DFT results

* CHCHCHCHCHC on N/Ti-terminated TiN(100): rev-vdW-DF2 shortest C-N distance (adsorbate C, surface N) 1.40 Å, shortest C-Ti distance (adsorbate C, surface Ti) 2.09 Å, shortest H-Ti distance (adsorbate H, surface Ti) 2.14 Å, maximum C-C bond length within the adsorbate 1.44 Å
* gas-phase reaction SiCl2(AsH3) → SiCl2 + AsH3: a collision-limit estimate on PBE0-D3(BJ) (remark: not checked against measurements) common logarithm of an upper bound on the high-pressure-limit rate constant in s⁻¹ at 200 °C 12.9
* free pair of neutral iron and bromine atoms, lowest electronic state found, head-on collision, vs. center-of-mass energy: scalar-relativistic PBE0 (remark: not checked against measurements) distance of closest approach at 1000 eV 0.565 Å, distance of closest approach at 3000 eV 0.3927 Å
* a-HfO2 slab with 6.7 surface OH per nm², reaction C6H6N* + H* → aniline at a full inhibitor layer of aniline (bound by aniline + OH* → C6H6N* + H2O; 4.2 per nm²), supercell area of 1.19 nm²: transition-state theory on optB88-vdW//r2SCAN+rVV10 (remark: r2SCAN+rVV10 missed its lab check on layers' densities and losses; a higher saddle may lie on the way; an unconfirmed saddle; one patch of a glass that a learned potential made; other bonds change too; the loss may only thin the layer; with estimated vibrations) log10(r_net / s⁻¹) per site at 150 °C, competing reactions neglected 0.9, log10(r_net / s⁻¹) per site at 250 °C, competing reactions neglected 4.2, log10(r_net / s⁻¹) per site at 350 °C, competing reactions neglected 6.4, log10(r_net / s⁻¹) per site at 450 °C, competing reactions neglected 7.9
* O3 on clean α-Al2O3(0001), 0.73 intact molecules per nm²: HSE06-D3//r2SCAN+rVV10 adsorbate binding energy Eb (more negative = stronger binding) -0.69 eV
* a Si vacancy near the interface of SiO2 on Si(001) (model 3), 0.6 Å into the Si from interface 2, at a site bonded to 2 O + 2 Si: HSE (remark: one site in one model) net magnetic moment (spin only) in charge state +2 0.00 Bohr magnetons, closest O···Si approach across the vacancy at charge state +2 1.64 Å
* bare (111)-oriented Cu, band of the antisymmetric deformation of CH3 bonded to C (2 modes per cell) at the reacting site after the step EtSH → SEt* + H* (EtSH dissociates at a bond to H), simulation cell of 0.9 nm²: rev-vdW-DF2 (remark: such values missed their lab check in r2SCAN+rVV10; the product may have lower forms) intensity-weighted centroid of the harmonic frequencies 1420 cm^-1
* gaseous BrO2, name: bromine dioxide: ωB97X-D3(BJ) Hirshfeld atomic charge of Br 0.58 e, Hirshfeld charge on each O atom -0.29 e, Hirshfeld spin population on the Br atom 0.37, Hirshfeld spin population ρ_spin of each O 0.31
* gaseous EtCp, name: ethylcyclopentadienyl radical: CCSD(T)//ωB97X-D3(BJ) (remark: not checked against measurements) vertical ionization potential 8.08 eV, VEA 1.47 eV, vertical detachment energy (VDE) of the anion 1.91 eV
* amorphous-phase InGaZnO4, O atom (of a hydroxyl; neighbours Ga at 2.02 Å (which has 5 O), Ga at 2.08 Å (4 O), Zn at 2.10 Å (5 O); H at 0.971 Å; 0.97 Å from the defect) at an O vacancy holding two H (charge +2; as one H on metal and a hydroxyl; the missing O was bonded to 1 In and 2 Ga; nearest metals Ga at 1.9 Å, Ga at 2.1 Å, In at 2.3 Å, Zn at 2.9 Å and Zn at 3.1 Å): r²SCAN (remark: not checked against measurements; a learned potential made the glass; includes a lasting rearrangement of the glass; without the cell's charged background, about 0.2 eV higher per unit of positive charge; with the core hole its sign may differ) O 1s binding energy shift in the initial-state approximation, relative to the O mean in the pristine film 1.19 eV, initial-state O 1s core-level binding energy shift relative to the same atom in the defect-free structure 1.29 eV
* monoclinic gallium oxide, C_O center, O site type: 3 × Ga at mean 1.91 Å, spin polarization 1 μB at q = +3 and 0 μB at q = +2, metastable minimum used for q = +3: r²SCAN (remark: it has rearranged away from the named sites; one charge is never the lowest (negative U); such values missed their lab check) free-to-bound emission linewidth at 0 K (electron capture in charge state +3) 0.56 eV
* SiMe4 adsorbed on bare Ti(0001), 0.84 intact molecules per nm²: r2SCAN+rVV10 (remark: this method missed its lab check; the slab's magnetism is unchecked; the slab's magnetism is probably much exaggerated) adsorbate binding energy Eb (more negative = stronger binding) -0.40 eV
* bare (110) face of molybdenum, reaction [C4H9S]* + Mo(PhEt)2 → [C4H9S]Mo(PhEt)* + PhEt (Mo(PhEt)2 = bis(ethylbenzene)molybdenum) at a full inhibitor layer of butanethiol (bound by BuSH → C4H9S* + ½ H2; 5.9 per nm²), less one molecule per cell,, supercell area of 1.54 nm²: optB88-vdW//r2SCAN+rVV10 (remark: not checked against measurements; a structure isn't fully relaxed; from a constrained structure, not a true saddle; its electronic state is in doubt) TS energy relative to separated reactants 4.56 eV
* amorphous In-Ga-Zn-O (In:Ga:Zn = 3:1:2), O atom (bonded to 2 In and 1 Ga; 3.21 Å from the defect) at an O vacancy holding one H (charge +1; as H on metal; the missing O was bonded to 3 In and 1 Zn; nearest metals Zn at 2.0 Å, In at 2.2 Å, In at 2.5 Å, In at 2.5 Å and In at 3.6 Å): LAK on r2SCAN geometries (remark: such values missed their lab check; a learned potential made the glass) ¹⁷O quadrupole coupling constant (C_Q) 4.90 MHz
* reaction Rh(MeCp)(chd)* + O* → Rh(cyclo[C(CH2)CHCHCHCH])(chd)* + OH* on Rh(111), chd: 1,3-cyclohexadiene: rev-vdW-DF2 dTS(C-H), breaking bond 1.35 Å, r(H···O) of the newly forming bond in the transition structure 1.40 Å, absolute value of the transition-state imaginary frequency, frozen slab 1421 cm^-1, net charge on the adsorbate at the saddle point (Bader partitioning) -0.49 e, zero-point energy contribution to the forward activation barrier -0.14 eV
* gaseous Mo(NtBu)Me2, name: (tert-butylimido)dimethylmolybdenum: PBE0-D3(BJ)//ωB97X-D3(BJ) (remark: the singlet is spin-contaminated, so the true gap may differ much) E(singlet) − E(triplet) 0.35 eV
* the aqueous cleavage of the Si-O bond of SiF3-OSi(OH)3 (a cluster model of SiO2) by F⁻, 3 further explicit waters, etchant at 1 mol/L, associative path: DLPNO-CCSD(T)/CBS//B3LYP-D4 plus ωB97M-V/SMD solvation (remark: this method missed its lab check) relative Gibbs energy of TS4 (Si-O bond breaking, 25 °C, separated reactants set to zero) -2.7 kJ/mol, ΔG(separated reactants → product complex) at 25 °C -24.0 kJ/mol
* free pair of neutral oxygen and tellurium atoms, most stable electronic state found, plus sign indicates excess positive charge on the Te side: scalar-relativistic r2SCAN μ(R = 0.2 Å) -1.79 D, μ(R = 0.25 Å) -2.30 D, μ(R = 0.3 Å) -2.88 D, μ(R = 0.35 Å) -3.81 D, μ(R = 0.4 Å) -4.00 D, μ(R = 0.45 Å) 1.69 D
* hexagonal ruthenium (P6_3/mmc), C adatom on the (0001) surface, unreconstructed, with the A step (close-packed, with a square microfacet), on the vicinal (01-19) surface with terraces 10.5 Å wide on average, between A and B steps in turn, one C per 8.1 Å of step, with C at the step, in an hcp hollow, bonded to 2 Ru of the step's foot and 1 Ru of the terrace: GGA-PBEsol height relative to the unrelaxed step edge -1.01 Å, in-plane offset Δx from the unrelaxed step edge in the step-down direction 2.29 Å, closest C-Ru contact 1.93 Å
* InGaZnO4 (R3m) with Ge on 25% of the Ga sites (3.1×10²¹ cm⁻³), crystal with Ga and Zn in separate layers, periodic array of neutral dopants, at the undoped r2SCAN lattice, no spin-orbit coupling: r²SCAN (remark: the same calculation in HSE06 missed its lab check) calculated dopant-induced band-gap change ΔEg between host-derived band edges -0.178 eV
* tetragonal La2H5 (I4_1/amd), after r2SCAN structural relaxation: GGA-PBEsol Sharvin conductance per unit area through the (001) plane 0.236 ×10¹⁵ S/m², Sharvin conductance per unit area through the (100) plane 0.171 ×10¹⁵ S/m², Sharvin conductance per unit area through the (110) plane 0.162 ×10¹⁵ S/m², Sharvin conductance per unit area through the (101) plane 0.197 ×10¹⁵ S/m², Sharvin conductance per unit area through the (111) plane 0.183 ×10¹⁵ S/m²
* a-SiO2 with 4.1 surface OH sites per nm², band of the O-H stretch of OH bonded to Si (2 modes per cell) at the reacting site before the step O-H* + SiMe3Cl → O-SiMe2Cl* + CH4, simulation cell of 1.5 nm²: rev-vdW-DF2 (remark: not checked against measurements; one small patch, and a learned potential made the glass) IR intensity per cell from the dynamic dipole normal to the surface 61 km/mol
* splitting of the B–O bond of BF2-OSi(OH)3 (a molecular model of borosilicate glass) on reaction with HF in water, 3 additional explicit water molecules, 1 M etchant, associative mechanism: DLPNO-CCSD(T)/CBS//B3LYP-D4 plus ωB97M-V/SMD solvation (remark: this method missed its lab check; no saddle was found, so a constrained structure stands in for it) free-energy change from the separated reactants to the second transition state (B–O bond scission accompanied by hydrogen transfer) at 25 °C 35.2 kJ/mol
* fluorosilicate glass (SiOF) with 7% F (modelled as Si36F8O68), one HF molecule, at one cell's lowest site, centred 2.54 Å from the nearest atom of the undisturbed glass, closest contact H to F 1.69 Å, at rest: r2SCAN+rVV10 (remark: the glass is a bond-switching model) QTAIM charge of the molecule -0.01 e, bond length r of the molecule 0.942 Å, largest single-atom displacement of the glass network 0.15 Å, host strain energy 0.06 eV